Simulation summary

dried amorphous SiO2, with strained, exposed Si and 1.4 free OH per nm², reaction SiCl4 → SiCl3* + Cl*, 1.45 nm² cell, gas at 10 Pa by transition-state theory on ωB97M-V//r2SCAN+rVV10 (remark: r2SCAN+rVV10 missed its lab check on sticking probabilities; one patch of a glass that a learned potential made; the slab has a lower form; with estimated vibrations) -> base-10 logarithm of the per-site net rate in s⁻¹ at 150 °C, assuming no competing reactions -5.5, base-10 logarithm of the per-site net rate in s⁻¹ at 250 °C, assuming no competing reactions -4.5, base-10 logarithm of the per-site net rate in s⁻¹ at 350 °C, assuming no competing reactions -3.8, base-10 logarithm of the per-site net rate in s⁻¹ at 450 °C, assuming no competing reactions -3.3
non-crystalline Si3N4 with 4.3 surface NH2 and 4.3 surface NH per square nanometer, reaction N-H* + AsH3 → N-AsH2* + H2, surface cell area 1.16 nm², p = 10 Pa by transition-state theory on rev-vdW-DF2//r2SCAN+rVV10 (remark: this method missed its lab check on sticking probabilities; its edge-sharing tetrahedra may be unusually reactive; one patch of a glass that a learned potential made; the saddle covers only part of the step; the slab has a lower form) -> base-10 logarithm of the per-site net rate in s⁻¹ at 150 °C, assuming no competing reactions -21.8, base-10 logarithm of the per-site net rate in s⁻¹ at 250 °C, assuming no competing reactions -17.6, base-10 logarithm of the per-site net rate in s⁻¹ at 350 °C, assuming no competing reactions -14.7, base-10 logarithm of the per-site net rate in s⁻¹ at 450 °C, assuming no competing reactions -12.6
bare Ru(0001) surface, reaction Hf(NMe2)4 → C8H23HfN4* + H* (by C-H scission; Hf(NMe2)4 = tetrakis(dimethylamido)hafnium) at a full inhibitor layer of butylphosphonic acid (bound by BuPO3H2 → PC4H10O3* + ½ H2; 5.7 per nm²), less one molecule per cell,, surface cell area 1.57 nm², p = 10 Pa by transition-state theory on r2SCAN+rVV10 (remark: not checked against measurements; from a constrained structure, not a true saddle; the final products' energy is unknown; the reference layer relaxed to a lower form; with estimated vibrations) -> base-10 logarithm of the per-site net rate in s⁻¹ at 150 °C, assuming no competing reactions -45.6, base-10 logarithm of the per-site net rate in s⁻¹ at 250 °C, assuming no competing reactions -38.1, base-10 logarithm of the per-site net rate in s⁻¹ at 350 °C, assuming no competing reactions -33.1
bare W(110) surface, reaction [C4H9N]H* + HfCp(NMe2)3 → [C4H9N]Hf(C5H5)(NMe2)2* + HNMe2 (HfCp(NMe2)3 = (cyclopentadienyl)tris(dimethylamido)hafnium) at a full inhibitor layer of butylamine (bound by BuNH2 → C4H10N* + ½ H2; 6.1 per nm²), surface cell area 1.48 nm², p = 10 Pa by transition-state theory on rev-vdW-DF2//r2SCAN+rVV10 (remark: not checked against measurements; from a constrained structure, not a true saddle; the final products' energy is unknown; with estimated vibrations) -> base-10 logarithm of the per-site net rate in s⁻¹ at 150 °C, assuming no competing reactions -152.0, base-10 logarithm of the per-site net rate in s⁻¹ at 250 °C, assuming no competing reactions -124.3, base-10 logarithm of the per-site net rate in s⁻¹ at 350 °C, assuming no competing reactions -105.4
bare Cu(111) surface, reaction Ru(EtCp)2 → C14H17Ru* + H* (by C-H scission; Ru(EtCp)2 = bis(ethylcyclopentadienyl)ruthenium) at a full inhibitor layer of butylamine (bound by BuNH2 → C4H10N* + ½ H2; 6.1 per nm²), surface cell area 1.48 nm², p = 10 Pa by transition-state theory on optB88-vdW//r2SCAN+rVV10 (remark: not checked against measurements; a surface atom is drawn up, over an unknown barrier; an inhibitor lifts off the surface, over an unknown barrier; from a constrained structure, not a true saddle; includes a rearrangement of the surface; the final products' energy is unknown; with estimated vibrations) -> base-10 logarithm of the per-site net rate in s⁻¹ at 150 °C, assuming no competing reactions -27.0, base-10 logarithm of the per-site net rate in s⁻¹ at 250 °C, assuming no competing reactions -21.9, base-10 logarithm of the per-site net rate in s⁻¹ at 350 °C, assuming no competing reactions -18.5
bare TiN(100), reaction RuO4 → RuO3* + O* at a full inhibitor layer of 1,2,4-triazole (bound by triazole → C2H2N3* + ½ H2; 5.6 per nm²), less one molecule per cell,, 1.78 nm² cell, gas at 10 Pa by transition-state theory on r2SCAN+rVV10 (remark: not checked against measurements; from a constrained structure, not a true saddle; the product can fall back, so it assumes a further step that takes 1 s; with estimated vibrations) -> base-10 logarithm of the per-site net rate in s⁻¹ at 150 °C, assuming no competing reactions -5.2, base-10 logarithm of the per-site net rate in s⁻¹ at 250 °C, assuming no competing reactions -4.1, base-10 logarithm of the per-site net rate in s⁻¹ at 350 °C, assuming no competing reactions -3.3
amorphous Al2O3 with 7.2 OH/nm², reaction [C2H3O2]* + Mo(C6H6)2 → [C2H3O2]Mo(C6H6)* + C6H6 at a full inhibitor layer of acetic acid (bound by AcOH + OH* → C2H3O2* + H2O; 5.4 per nm²), surface cell area 1.11 nm², p = 10 Pa by transition-state theory on HSE06-D3(BJ)//r2SCAN+rVV10 (remark: not checked against measurements; a structure isn't fully relaxed; from a constrained structure, not a true saddle; one patch of a glass that a learned potential made; the reference layer relaxed to a lower form; the slab has a lower form; with estimated vibrations) -> base-10 logarithm of the per-site net rate in s⁻¹ at 150 °C, assuming no competing reactions -15.1, base-10 logarithm of the per-site net rate in s⁻¹ at 250 °C, assuming no competing reactions -11.6, base-10 logarithm of the per-site net rate in s⁻¹ at 350 °C, assuming no competing reactions -9.2
amorphous TiO2 with 4.1 OH per nm², reaction O-H* + Ru(EtCp)2 → O-Ru(EtCp)* + EtCpH (Ru(EtCp)2 = bis(ethylcyclopentadienyl)ruthenium) at a full inhibitor layer of (dimethylamino)trimethylsilane (bound by SiMe3(NMe2) + H* → SiC3H9* + C2H7N; 3.4 per nm²), less one molecule per cell,, 1.46 nm² cell, gas at 10 Pa by transition-state theory on HSE06-D3(BJ)//r2SCAN+rVV10 (remark: not checked against measurements; one patch of a glass that a learned potential made; with estimated vibrations) -> base-10 logarithm of the per-site net rate in s⁻¹ at 150 °C, assuming no competing reactions -17.4, base-10 logarithm of the per-site net rate in s⁻¹ at 250 °C, assuming no competing reactions -14.4, base-10 logarithm of the per-site net rate in s⁻¹ at 350 °C, assuming no competing reactions -12.4
amorphous HfO2 with 6.7 OH/nm², reaction [C6H6N]* + HfI4 → I* + [C6H6N]HfI3 at a full inhibitor layer of aniline (bound by aniline + OH* → C6H6N* + H2O; 4.2 per nm²), less one molecule per cell,, surface cell area 1.19 nm², p = 10 Pa by transition-state theory on HSE06-D3(BJ)//r2SCAN+rVV10 (remark: not checked against measurements; from a constrained structure, not a true saddle; in the adsorbed product the ligand only bridges to the surface; one patch of a glass that a learned potential made; the constraint may raise the top; with estimated vibrations) -> base-10 logarithm of the per-site net rate in s⁻¹ at 150 °C, assuming no competing reactions 0.8, base-10 logarithm of the per-site net rate in s⁻¹ at 250 °C, assuming no competing reactions 0.3, base-10 logarithm of the per-site net rate in s⁻¹ at 350 °C, assuming no competing reactions 0.0